With r2SCAN meta-GGA, we obtain for Nb2Co21B6 in Fm-3m a net magnetization of 0.86 μB/atom. With r2SCAN+rVV10, we obtain for Zn2Si2SbAs3 in C2 a net magnetization of 0.00 μB/atom. With r2SCAN meta-GGA, we obtain for Sr4Pd5ZnP6 in C2/m a net magnetization of 0.00 μB/atom. With r2SCAN meta-GGA, we obtain for K2O9Ti4 in C2/m a net magnetization of 0.00 μB/atom. With r2SCAN meta-GGA, we obtain for HMn3O6 in Cm a net magnetization of 0.40 μB/atom. Calculations on AlAs2Na3 in Ibam with HSEsol yield a net magnetization of 0.00 μB/atom. Calculations on Gd2O4Sr in Pnma with r2SCAN meta-GGA yield a net magnetization of 0.00 μB/atom. Calculations on Ag2GeHgSe4 in I-42m with r2SCAN meta-GGA yield a net magnetization of 0.00 μB/atom. With r2SCAN meta-GGA, we obtain for CaO6PbTi2 in Pmc21 a net magnetization of 0.00 μB/atom. With r2SCAN meta-GGA, we obtain for ZnIn2O4 in P4122 a net magnetization of 0.00 μB/atom. Calculations on Ba3O7Ti2 in I4/mmm with r2SCANh yield a net magnetization of 0.00 μB/atom. Calculations on AlNdO4Sr in I4mm with r2SCAN+rVV10 (remark: 4f moments left out) yield a net magnetization of 0.00 μB/atom. Calculations on BaFe4O8Sr in P-31m with r2SCAN+U yield a net magnetization of 0.00 μB/atom. With r2SCAN meta-GGA, we obtain for CoNdSi3 in I4mm (remark: 4f moments left out) a net magnetization of 0.00 μB/atom. With r2SCAN meta-GGA, we obtain for α-Si3N4 in P31c a net magnetization of 0.00 μB/atom. Calculations on orthorhombic BeN2Si with HSE06 hybrid DFT yield a net magnetization of 0.00 μB/atom. With r2SCAN+rVV10, we obtain for PRhSc in Pnma a net magnetization of 0.00 μB/atom. Calculations on NdGaSb2 in I-42d with r2SCAN+rVV10 (remark: 4f moments left out) yield a net magnetization of 0.00 μB/atom. Calculations on Bi14MoO24 in P1 with r2SCANh yield a net magnetization of 0.00 μB/atom. With HSE06 hybrid DFT, we obtain for AsCuGeSe in R3m a net magnetization of 0.00 μB/atom. With HSE06 hybrid DFT, we obtain for AlLa4LiO8 in Cmmm a net magnetization of 0.00 μB/atom. With r2SCAN meta-GGA, we obtain for Tb2MgS4 in I-42d (remark: 4f moments left out) a net magnetization of 0.00 μB/atom. Calculations on KSbSn in P63mc with HSE06 hybrid DFT yield a net magnetization of 0.00 μB/atom. Calculations on ordered Ta1.5Nb1.5Sn in R32 with r2SCAN meta-GGA yield a net magnetization of 0.00 μB/atom.